Crystal & System & Method & Remark & Result \\
\hline
a free-standing (011) film of 12 cation layers cut from polar orthorhombic (Pca21) Hf0.5Zr0.5O2 & polar axis c, Hf and Zr in alternate planes, with 1 × (F⁻ added on the positive face and O replaced by F on the negative face) per 37 Å² cell & PBEsol on r²SCAN+rVV10 geometries & not checked against measurements; rough, as the bare film leaves this phase & energy change from the bare film (per pair of charges put on the faces, taking up HF and giving off H2O, negative if favorable) -2.243 eV \\
substrate-free ZrO2 film 2 cation layers thick, cut parallel to the (001) plane of the tetragonal P42/nmc crystal & hkl in the 3.6 × 3.6 × 5.2 Å cell setting, 2 H2O/26 Å² adsorbed on each face & r²SCAN on r²SCAN+rVV10 geometries & the same calculation in r2SCAN+rVV10 missed its lab check; the film left that phase as it relaxed, and what it became depends on the search & energy change from the bare film (per H2O taken up, negative if favorable) -1.202 eV \\